Simulation summary

Within r²SCAN+rVV10, CeY2S5 in Cmcm is found to have a density of states effective mass for electrons of 25 m0, a conduction-band effective DOS at 300 K of 3.1e+21 cm⁻³, a gap to the next-higher conduction band of 0.00 eV, a m_h of 1.1 m0, a m_h* (DOS) of 2.5 m0 and a VB effective density of states at 300 K of 1e+20 cm⁻³. Within r²SCAN, PtSnO4 in P2/m is found to have a density of states effective mass for electrons of 0.52 m0, a conduction-band effective DOS at 300 K of 9.3e+18 cm⁻³, a gap to the next-higher conduction band of 2.79 eV, a m_h of 1.8 m0, a m_h* (DOS) of 2.4 m0 and a VB effective density of states at 300 K of 9.1e+19 cm⁻³.